Formula	Space group	Theory	Result
Ba8Pd3P	R-3m	r²SCAN+rVV10	shear modulus 5.7 GPa; Young's modulus 15.1 GPa; Poisson ratio 0.32; density 4.32 g/cm³; hydrostatic bulk modulus 13.6 GPa; universal anisotropy index 1.3
Zr5BBi3	P63/mcm	r²SCAN	reflectance (450 nm) 47 %; reflectance (550 nm) 54 %; reflectance (633 nm) 52 %; reflectance (650 nm) 52 %
K2Sc2ZrSe6	C2/m	r²SCAN+rVV10	distance to the next valence band 0.00 eV
La3Pt4Sn4	Immm	r²SCAN	states at the Fermi level per eV per atom of its element (La 5d) 0.86; states at the Fermi level per eV per atom of its element (La 4f) 0.11; states at the Fermi level per eV per atom of its element (Pt 5d) 0.18; states at the Fermi level per eV per atom of its element (Sn 5s) 0.052; states at the Fermi level per eV per atom of its element (Sn 5p) 0.39
Sc4PdIn12	Im-3m	r²SCAN	field gradient Vzz (Sc) 1.79 ×10²¹ V/m²; field gradient's asymmetry (Sc) 0.00; quadrupole coupling size (Sc) 9.51 MHz; highest NQR line (Sc) 2.04 MHz; field gradient Vzz (Pd) 0.00 ×10²¹ V/m²
C5H10ClN3	P21/c	r²SCAN+rVV10	mean electron mass 2.90 electron masses
HfCr3Ge2	P63/mmc	r²SCAN	interband ε2 (3 eV) 18; interband ε2 (5 eV) 9.4
Ag2CuAsSe4	I-4	r²SCAN+rVV10	states at the Fermi level 0.010 per eV per atom
Hf4GaSi	P4/mcc	r²SCAN	calculated band gap with spin-orbit coupling 0.00 eV
ordered RhSn0.5Si0.5	P21/c	r²SCAN	nearest neighbours (Rh–Si) 2.39 Å; nearest neighbours (Rh–Sn) 2.68 Å
Cs2Rb2BeAs2	R-3m	r²SCAN+rVV10	electron density of states mass 0.30 m_e; effective density of conduction states at 300 K 4.1e+18 per cm³; distance to the next conduction band 1.38 eV; hole mass 1.7 m_e; hole density of states mass 3.6 m_e; effective density of valence states at 300 K 1.7e+20 per cm³
RbTlSnS3	Cmcm	r²SCAN+rVV10	nearest neighbours (Sn–S) 2.34 Å; nearest neighbours (Rb–S) 3.32 Å; nearest neighbours (Tl–S) 3.32 Å